DFT results

- Ni3 Si1 V2 [R-3m]: DFT (r2SCAN) size of the Ni NMR quadrupolar coupling C_Q 5.94 MHz, highest Ni NQR frequency 3.25 MHz, electric field gradient V_zz at Si -2.36 ×10²¹ V/m², electric field gradient asymmetry η at the silicon nucleus 0.00
- Co6 Cu1 Sc12 [Im-3]: DFT (r2SCAN) size of the Co NMR quadrupolar coupling C_Q 49.5 MHz, highest Co NQR frequency 10.3 MHz, electric field gradient V_zz at Cu 0.00 ×10²¹ V/m²
- Ag1 Mg2 Pd2 Zn5 [P4/mbm]: DFT (r2SCAN) size of the Pd NMR quadrupolar coupling C_Q 71.1 MHz, highest Pd NQR frequency 21.3 MHz, electric field gradient V_zz at Ag -2.12 ×10²¹ V/m², electric field gradient asymmetry η at the silver nucleus 0.00
- Cr3 Mg2 S8 Ti1 [R-3m]: DFT (r2SCAN) size of the Cr NMR quadrupolar coupling C_Q 2.84 MHz, highest Cr NQR frequency 1.47 MHz, electric field gradient V_zz at Ti -7.72 ×10²¹ V/m², electric field gradient asymmetry η at the titanium nucleus 0.00, size of the Ti NMR quadrupolar coupling C_Q 46.1 MHz, highest Ti NQR frequency 9.87 MHz